We ran r2SCAN meta-GGA on a two-dimensional (2D) nanosheet of GaSbSe3 (remark: doubtful: it includes the strain energy of another functional's geometry) and found that its enthalpy of formation is -0.3 eV atom⁻¹.